With DFT (PBE), we obtain for Li2BiNbO6 [#148] (+1% (0001) biaxial strain, out-of-plane dimension fixed) a theoretical band gap of 1.18 eV.